Calculated properties

- MgLa [Imma], fixed LaIn cell: SCAN+rVV10 computed VBM–CBM gap 0.00 eV; vs expt.: unstrained MgLa (Pm-3m): band gap 0 eV (a metal, no gap)